Calculated properties

formula  space group  system  theory  remark  result
fcc Cu Σ3(112)[1-10] symmetrical tilt grain boundary with Mn solute  -  optimal segregation site, A = 0.63 nm² per solute atom  r2SCAN  -  d_min(Mn-Cu) at the Mn solute 2.54 Å; Q_Bader(Mn solute) 0.73 e; on-site moment of the Mn solute by Hirshfeld population analysis 3.97 μB; V_Voronoi of the Mn solute 12.5 Å3
one Zn atom filling a single Al vacancy in the top atomic layer of the Al-terminated (100) facet of RuAl  -  -  rev-vdW-DF2  -  height of Zn relative to the top atomic plane of the clean surface 0.19 Å; Δr(Zn) relative to the lattice site 0.19 Å; nearest-neighbor Zn–Ru distance 2.56 Å; nearest-neighbor Zn–Al distance 2.98 Å; partial charge on Zn from Bader analysis 0.15 e; maximum host-atom displacement Δr_max 0.02 Å
gas-phase abstraction Cu(iPr-amd) + OH → Cu(CH3CH(CH2)NC(CH3)NCH(CH3)CH3) + H2O  -  iPr-amd: N,N'-diisopropylacetamidinate  PW6B95-D3(BJ)//ωB97X-D3(BJ)  the same calculation in ωB97M-V missed its lab check on transition metals' reaction enthalpies  298 K reaction enthalpy -101.6 kJ mol⁻¹
gas-phase reaction TiCp(OMe)3 + NH3 → Ti(NH2)(OMe)3 + CpH  -  -  transition-state theory on PBE0-D3(BJ)  not checked against measurements; the barrier from the reactants' complex may be much higher  log10(k′/s⁻¹), with k′ the pseudo-first-order rate constant at 100 Pa co-reactant and 200 °C -9.2; log10(k′/s⁻¹), with k′ the pseudo-first-order rate constant at 100 Pa co-reactant and 300 °C -7.2; log10(k′/s⁻¹), with k′ the pseudo-first-order rate constant at 100 Pa co-reactant and 400 °C -5.7
gas-phase dissociative electron attachment e⁻ + CH3CHFCH3 → iPr + F⁻  -  parent molecule: 2-fluoropropane  r2SCAN-D4//ωB97X-D3(BJ)  not checked against measurements  thermodynamic energy threshold E_thr at 0 K 1.42 eV
the reaction Al(N(CH3)2)2(CH3)* → Al(N(CH3)2)(CH3)* + N(CH3)2* on Al-terminated Al3Ta(110)  -  -  harmonic transition-state theory on RPBE//rev-vdW-DF2  -  lg(k_fwd/s⁻¹) at 200 °C 4.0; lg(k_fwd/s⁻¹) at 300 °C 5.6; lg(k_fwd/s⁻¹) at 400 °C 6.7; log10 of the backward rate constant in site⁻¹ s⁻¹ at 300 °C and unit coverages 4.9; log10 of the reactive sticking probability at 300 °C -4.1
CH3C(C)C(CH2)O(ads) → CH3C(C)C(CH)O(ads) + H(ads) on the Ru(0001) surface  -  -  RPBE//rev-vdW-DF2  not checked against measurements  Δ_rE for separately adsorbed species -0.14 eV
CoAl (cobalt aluminide)  Pm-3m  S diffusing interstitially  r2SCAN + harmonic transition-state theory  not checked against measurements; run without spin, though r2SCAN would give the crystal moments; the small cell strains the interstitial, raising its energy; the small cell strains the saddle, raising its energy; most of the impurity would be trapped at vacancies, so a measured diffusivity would be lower  common logarithm of the diffusion constant in m² s⁻¹ at 100 °C -14.7; common logarithm of the diffusion constant in m² s⁻¹ at 400 °C -11.2; common logarithm of the diffusion constant in m² s⁻¹ at 800 °C -9.6; diffusion activation energy Q (from the slope of the Arrhenius plot at 400 °C) 0.58 eV; common logarithm of the diffusion frequency factor D₀ in m²/s at 400 °C -6.9
amorphous Al2O3 with 7.2×10¹⁴ OH/cm²  -  reaction O-H* + Ru(EtCp)2 → O-Ru(EtCp)* + EtCpH (Ru(EtCp)2 = bis(ethylcyclopentadienyl)ruthenium) at a full inhibitor layer of butylphosphonic acid (bound by BuPO3H2 + OH* → PC4H10O3* + H2O; 5.4 per nm²), 1.11 nm² surface unit cell, gas-phase pressure of 10 Pa  transition-state theory on r2SCAN+rVV10  not checked against measurements; from a constrained structure, not a true saddle; one patch of a glass that a learned potential made; the final products' energy is unknown; the reference layer relaxed to a lower form; the slab has a lower form; with estimated vibrations  log10 of the site-normalised net rate (s⁻¹) at 150 °C, parallel reactions not considered -140.8; log10 of the site-normalised net rate (s⁻¹) at 250 °C, parallel reactions not considered -114.3; log10 of the site-normalised net rate (s⁻¹) at 350 °C, parallel reactions not considered -96.4
CH3N(CH3)CH2C* → CH3N(CH3)CHC* + H* on Al/Ni-terminated NiAl(110)  -  -  rev-vdW-DF2  this method missed its lab check  E_TS − E_IS, with the adsorbed reactant as initial state 0.76 eV
Al-N scission intermediate (AlN model cluster: Al(OH)2(H2O)-NHAl(OH)2(H2O), etchant: Cl⁻, solvent: water)  -  3 further explicit waters, etchant at 1 mol/L, a path on which the metal first binds the new group; at this point: with the bond whole and a new group other than water on the metal  B3LYP-D4/C-PCM  -  Al–N distance to the leaving group 1.907 Å; aluminum–chlorine distance in the new bond 2.195 Å; angle between the newly formed bond and the leaving-group bond 107 deg
the reaction HF* → F* + H* on Rh(111)  -  -  optB88-vdW//rev-vdW-DF2  not checked against measurements  Δ_rE for separately adsorbed species -0.20 eV
epitaxial Al0.25Ga0.75N constrained to the in-plane lattice of its GaN(0001) substrate  -  Ga atom (bonded to 4 N at 1.89 to 2.33 Å and 1 H at 1.94 Å; bonded to the added H; 1.7 Å into the Al0.25Ga0.75N from the interface at the N face (000-1) of GaN) at interstitial H (charge +1; 0.2 Å into the GaN from the interface at the N face (000-1) of GaN) in a stack  PBEsol ΔSCF on HSE06 geometries  atoms' shifts narrowly missed their lab check; one small model of the interface; the alloy is an ordered stand-in; includes this model's interface dipole  shift in the gallium 2p core-electron binding energy from its mean inside the pristine GaN 1.08 eV; initial-state component of the Ga 2p binding-energy shift, referenced to the average peak position inside the pristine GaN 1.18 eV; Ga 2p CLS, final-state term (zero at the mean line inside defect-free GaN) -0.10 eV
gas-phase reaction [ZnCl(NH2)]2 → 2 ZnCl(NH2)  -  -  PBE0-D3(BJ)  not checked against measurements  Δ_dissH(298 K) 164.2 kJ mol⁻¹; reaction entropy at 298 K and 1 bar 185 J/(mol K)
amorphous phase of In-Ga-Zn-O with 1:1:2 cation stoichiometry  -  Ga atom (bonded to 4 O; 2.72 Å from the defect) at interstitial H (charge +1; as a hydroxyl; nearest metals Ga at 2.3 Å, Zn at 2.4 Å, Ga at 2.7 Å, Zn at 2.9 Å and Ga at 3.6 Å)  r2SCAN  not checked against measurements; a learned potential made the glass; without the cell's charged background, about 0.2 eV higher per unit of positive charge; with the core hole its sign may differ  initial-state contribution to the Ga 1s binding energy shift from the average over Ga atoms in the defect-free film 0.10 eV; Ga 1s BE shift (initial state only, same atom, defective minus pristine) 0.06 eV
water-induced Si–Si bond scission in the Si(SiH3)2(OH)-SiH3 cluster model of silicon in aqueous solution  -  1 further explicit water, in pure water, direct path with no adduct  PBE0-D3(BJ)/SMD//B3LYP-D4  this method missed its lab check  ΔG‡ at 25 °C (maximum rise in G from the reactants or any prior minimum) 129.6 kJ mol⁻¹; base-10 logarithm of the per-bond Eyring rate (s⁻¹) in neat water at 25 °C -9.9